Crystal & Space group & Theory & Result \\
\hline
IrTlPbH6 & P3m1 & r2SCAN & average Bader charge of Ir 0.09 e; average Bader charge of Tl 0.63 e; average Bader charge of Pb 1.04 e; average Bader charge of H -0.29 e \\
Bi$_{2}$GaLa & No. 191 & r²SCAN+rVV10 & average Bader charge of La 1.48 e; average Bader charge of Ga -0.09 e; average Bader charge of Bi -0.70 e \\
Ti2MnCo & P4/mmm & r2SCAN & average Bader charge of Ti 1.25 e; average Bader charge of Mn -1.05 e; average Bader charge of Co -1.45 e \\
Pd$_{2}$Rh$_{2}$La$_{3}$Ge$_{4}$ & No. 71 & r2SCAN & average Bader charge of La 1.58 e; average Bader charge of Rh -1.04 e; average Bader charge of Pd -0.58 e; average Bader charge of Ge -0.38 e \\
SnPt$_{7}$Sb$_{2}$ & No. 139 & r2SCAN & average Bader charge of Pt -0.46 e; average Bader charge of Sn 1.23 e; average Bader charge of Sb 0.98 e \\
Ag$_{2}$Ba$_{2}$Te$_{3}$ & No. 12 & r²SCAN+rVV10 & average Bader charge of Ag 0.11 e; average Bader charge of Ba 1.38 e; average Bader charge of Te -1.00 e \\
V$_{7}$Sb$_{3}$O$_{24}$ & No. 1 & r²SCAN+U & average Bader charge of V 2.31 e; average Bader charge of Sb 3.21 e; average Bader charge of O -1.07 e \\
Cr$_{2}$MoV$_{2}$ & No. 166 & r2SCAN & average Bader charge of V 0.52 e; average Bader charge of Mo -0.64 e; average Bader charge of Cr -0.20 e \\
TbLaNBr$_{3}$ & No. 12 & r²SCAN+rVV10 & average Bader charge of La 1.95 e; average Bader charge of Tb 1.92 e; average Bader charge of N -1.75 e; average Bader charge of Br -0.71 e \\
Pt$_{2}$LaSr$_{3}$ & No. 12 & r2SCAN & average Bader charge of Sr 1.11 e; average Bader charge of La 1.30 e; average Bader charge of Pt -2.32 e \\
Ga$_{3}$Ho & No. 194 & r2SCAN & average Bader charge of Ho 1.40 e; average Bader charge of Ga -0.47 e \\
strontium nitride iodide (Sr$_{2}$NI) & No. 166 & r²SCAN+rVV10 & average Bader charge of Sr 1.42 e; average Bader charge of N -2.01 e; average Bader charge of I -0.82 e \\